[GGA-PBEsol] intermetallic RhCu5 [#65], [100]–[001] shear strain: +5.4%: min. optical phonon freq. at Γ (imag. as negative) = 144.4 1/cm
[r²SCAN] intermetallic Zn2Al [#65]: min. optical phonon freq. at Γ (imag. as negative) = 94.99 1/cm
[r²SCAN] intermetallic MoAu3 [#166]: min. optical phonon freq. at Γ (imag. as negative) = 38.02 1/cm
[optB86b-vdW] HfSe (hafnium selenide) [#109], constrained to the HfS lattice: min. optical phonon freq. at Γ (imag. as negative) = 127.3 1/cm
[r²SCAN] Al3B2P3As2 [R3m], +1.5% biaxial strain in the (0001) plane: min. optical phonon freq. at Γ (imag. as negative) = 71.10 1/cm
[r²SCAN] TaNb3SbN3 [#8]: min. optical phonon freq. at Γ (imag. as negative) = 82.12 1/cm
[r²SCAN] fluorite-type lutetium dihydride [#225], [001]–[110] shear strain: +3%: min. optical phonon freq. at Γ (imag. as negative) = 943.8 1/cm, electron-phonon interaction constant lambda = 0.328, 300 K electron mean free path = 10.16 nm
[PET-OMAD-S (machine-learned potential)] In3P2Sb [#156]: min. optical phonon freq. at Γ (imag. as negative) = 38.46 1/cm, lattice thermal conductivity at 300 K, averaged over x, y and z = 8.607 W m⁻¹ K⁻¹, κL perpendicular to c at 300 K = 9.802 W m⁻¹ K⁻¹, c-axis component of the lattice thermal conductivity tensor at 300 K = 6.216 W m⁻¹ K⁻¹, isotopically pure lattice thermal conductivity κ_pure at 300 K, averaged over x, y and z = 8.632 W m⁻¹ K⁻¹
[PET-OMAD-S (machine-learned potential)] intermetallic AuZnIn2 [#194]: min. optical phonon freq. at Γ (imag. as negative) = -51.70 1/cm
[GGA-PBEsol] TiVInC (titanium vanadium indium carbide) [#187]: min. optical phonon freq. at Γ (imag. as negative) = 67.95 1/cm, phonon-limited in-plane resistivity ρab at 300 K = 34.51 uOhm cm, phonon-limited electrical resistivity ρc at 300 K = 70.59 uOhm cm, electron-phonon interaction constant lambda = 0.248, 300 K electron mean free path = 7.206 nm
[r²SCAN+D3(BJ)] TiPt2S2Se4 [#156], constrained to the HfPt2S2Se4 lattice: min. optical phonon freq. at Γ (imag. as negative) = 19.35 1/cm
[MACE-MPA-0 (machine-learned potential)] MgCdZnS3 (magnesium cadmium zinc sulfide) [#156]: min. optical phonon freq. at Γ (imag. as negative) = 43.46 1/cm
[r²SCAN] Ni2AuPb [P4/mmm]: min. optical phonon freq. at Γ (imag. as negative) = 37.38 1/cm
[PET-MAD-S 1.6 (machine-learned potential)] Ba2LaNbO6 [C2/m], +1% uniaxial strain along [100]: min. optical phonon freq. at Γ (imag. as negative) = 49.42 1/cm
[r²SCAN] intermetallic Pd2Cu2InSn [#107]: min. optical phonon freq. at Γ (imag. as negative) = 71.04 1/cm
[r²SCAN] Na2Rh [Fm-3m], at 2 GPa (remark: doubtful: the run may have ended in a false, metastable or unconverged electronic or spin state): min. optical phonon freq. at Γ (imag. as negative) = 165.8 1/cm
[GGA-PBEsol] In2Ga3P2Bi3 [R3m]: min. optical phonon freq. at Γ (imag. as negative) = 20.15 1/cm
[SevenNet-0 (machine-learned potential)] Ga5PAsSb3 [#160]: min. optical phonon freq. at Γ (imag. as negative) = 28.67 1/cm
[PET-OMAD-S (machine-learned potential)] MgHgGe2As4 [I-4]: min. optical phonon freq. at Γ (imag. as negative) = 31.59 1/cm
[PET-OMat-S (machine-learned potential)] YAu2Si2 [I4/mmm]: min. optical phonon freq. at Γ (imag. as negative) = 45.82 1/cm
[r²SCAN] Re3Si4 [I4/mmm]: min. optical phonon freq. at Γ (imag. as negative) = 65.69 1/cm
[r²SCAN+D3(BJ)] magnesium metagermanate ilmenite, -3% [0001] uniaxial strain, lateral dimensions fixed: min. optical phonon freq. at Γ (imag. as negative) = 215.6 1/cm, mean electronic dielectric constant ε∞ = 3.366, direction-averaged n(0) = 1.835, double refraction (ne − no) = -0.091 [expt.: unstrained MgGeO3 (phase not stated): refractive index 1.759 (at 589 nm, greatest principal value)]
[r²SCAN] rhombohedral BiAlO3 [R3c], +4.5% shear strain between [1-100] and [11-20]: min. optical phonon freq. at Γ (imag. as negative) = 72.06 1/cm, mean electronic dielectric constant ε∞ = 5.440, direction-averaged n(0) = 2.332
[MACE-MPA-0 (machine-learned potential)] Sc2GaP (scandium gallium phosphide) [#63], biaxially strained by -1% in the (001) plane: min. optical phonon freq. at Γ (imag. as negative) = 78.26 1/cm
[GGA-PBEsol] Cd2Pb2P3Sb [C2], on the lattice of Cd2Sn2P3Sb: min. optical phonon freq. at Γ (imag. as negative) = 29.73 1/cm
[GFN1-xTB (tight binding)] ZB gallium monoarsenide, [110]–[001] shear strain: +2.25%: min. optical phonon freq. at Γ (imag. as negative) = 208.5 1/cm
[GGA-PBEsol] intermetallic V5Ni [#10], biaxially strained by +0.5% in the (001) plane (remark: doubtful: it relaxed to a cell whose proportions differ from the given one's by over 8%): min. optical phonon freq. at Γ (imag. as negative) = 143.7 1/cm
[SevenNet-l3i5 (machine-learned potential)] GaSnSb [P-3m1]: min. optical phonon freq. at Γ (imag. as negative) = 21.09 1/cm
[HSE06] YTaAl [P4/nmm]: min. optical phonon freq. at Γ (imag. as negative) = 110.4 1/cm
[r²SCAN+D3(BJ)] LaAuSe2 (lanthanum gold selenide) [#12]: min. optical phonon freq. at Γ (imag. as negative) = 37.25 1/cm, mean electronic dielectric constant ε∞ = 7.349, direction-averaged n(0) = 2.711
[HISS] AlCoRhNi [Pmmm] (remark: doubtful: it relaxed to a cell whose proportions differ from the given one's by over 8%): min. optical phonon freq. at Γ (imag. as negative) = 156.2 1/cm
[HSE06] intermetallic TiRh5 [#65], under 10 GPa pressure: min. optical phonon freq. at Γ (imag. as negative) = 146.0 1/cm